HSE06 predicts that a Sn-for-La substitution (SnLa) in hexagonal La$_{2}$O$_{3}$ (charge 0, spin 1/2, about C3v symmetry, nucleus: La with 7 O at 2.35 to 2.71 Å, 3.63 Å from the atom with the most spin, mean of 3 alike) (remark: this charge is never the stable one; the isotropic part lacks core polarization) has a smallest-magnitude principal value of the HFC tensor A(¹³⁹La) of 9.10 MHz, a lanthanum-139 principal hyperfine constant A$_{2}$ (second largest in magnitude) of 9.48 MHz and an eigenvalue of the ¹³⁹La hyperfine interaction tensor with the largest absolute value of 11.1 MHz.